Computed values

underdense amorphous InGaZnO<sub>4</sub> of density 5.24 g/cm³, Ga atom (bonded to 4 O; 3.41 Å from the defect) at an O vacancy holding one H (charge -1; as H on metal; the missing O was bonded to 1 In and 2 Zn; nearest metals Zn at 1.9 Å, In at 2.4 Å, Zn at 2.8 Å, Ga at 3.2 Å and Ga at 3.4 Å) | DFT-r2SCAN (remark: not checked against measurements; a learned potential made the glass; metals trap two of the electrons, and in HSE06 such forms are almost never as stable as charge +1; without the cell's charged background, about 0.2 eV higher per unit of positive charge; with the core hole its sign may differ) | Ga 1s BE shift (initial state only) vs. mean Ga BE of the defect-free film: 0.03 eV | initial-state gallium 1s core-electron binding energy minus that of the same atom without the defect: 0.38 eV